Nb2CuSn intermetallic in No. 123, V_Nb⁰ center, vs. pure elements, 32 atoms/cell / PBEsol+SOC (remark: doubtful: it includes the strain energy of another functional's geometry) / formation energy: 1.51 eV
Sb6S4Se2Te3, V_Sb⁰ center (site 5 of 6) in a sheet, vs. pure elements, 30 atoms/cell / HSE (remark: doubtful: it includes the strain energy of another functional's geometry) / formation energy: 1.68 eV
Au5Cu intermetallic in No. 189, V_Au⁰ center (next to 10 Au and 2 Cu), supercell size: 36 atoms, chemical potential limit: Cu-rich / HSE (remark: doubtful: it includes the strain energy of another functional's geometry) / formation energy: 0.63 eV
GaAlNSb in No. 9, V_Sb⁰ center, vs. pure elements, 40 atoms/cell / LDA (remark: doubtful: it includes the strain energy of another functional's geometry) / formation energy: 2.42 eV
Mn2FeGa intermetallic in No. 123, V_Mn⁰ center, vs. pure elements, 32 atoms/cell / SevenNet-l3i5 (machine-learned potential) / formation energy: 0.71 eV
rubidium magnesium cadmium fluoride Rb2MgCdF6 in No. 225, F_i⁰ center, vs. pure elements, 30 atoms/cell / HSE (remark: doubtful: it includes the strain energy of another functional's geometry) / formation energy: 1.37 eV
hafnium tantalum niobium carbide Hf3Ta3NbC7 in No. 1, V_Ta⁰ center (site 3 of 3), vs. pure elements, 28 atoms/cell / HSE (remark: doubtful: it includes the strain energy of another functional's geometry) / formation energy: 6.62 eV
rubidium calcium thorium selenide Rb2CaThSe4 in No. 10, Th_i⁰ center, vs. pure elements, 32 atoms/cell / r2SCAN+rVV10 (remark: doubtful: it includes the strain energy of another functional's geometry) / formation energy: 3.23 eV
Rb2PdI6 (rubidium hexaiodopalladate) in No. 87, V_I⁰ center (5-fold site), vs. pure elements, 36 atoms/cell / vdW-DF-cx (remark: doubtful: it includes the strain energy of another functional's geometry) / formation energy: 1.51 eV
Ti3MoRuCo in P4mm, neutral Ti vacancy (next to 4 Co, 4 Ru and 6 Ti), 24-atom cell, from the pure elements / HSE (remark: doubtful: it includes the strain energy of another functional's geometry) / formation energy: 2.01 eV
Ti5In in P-62m, neutral Ti vacancy (next to 2 In and 10 Ti), 36-atom cell, In-rich / r2SCAN+SOC (remark: doubtful: it includes the strain energy of another functional's geometry) / formation energy: 1.90 eV
strontium gold zinc silicide Sr2Au4ZnSi3 in No. 115, V_Sr⁰ center, vs. pure elements, 30 atoms/cell / GGA-PBEsol / formation energy: 3.53 eV